formula; space group; functional; result
Sr4AgSn3; Pmm2; r²SCAN; "Vzz at the Ag nucleus -10.9 ×10²¹ V/m²; Ag-site field-gradient asymmetry parameter 0.73"
FeTaO4; Pbcn; r²SCAN+U; "average net Bader charge per Fe atom 1.99 e; average net Bader charge per Ta atom 3.03 e; average net Bader charge per O atom -1.25 e"
Na3PaNp2Te6; C2/m; r²SCAN+rVV10; "average net Bader charge per Na atom 0.85 e; average net Bader charge per Pa atom 1.83 e; average net Bader charge per Np atom 1.61 e; average net Bader charge per Te atom -1.27 e"
orthorhombic RbMgTiF6; Imma; r²SCAN+U; E_form -3.6 eV atom⁻¹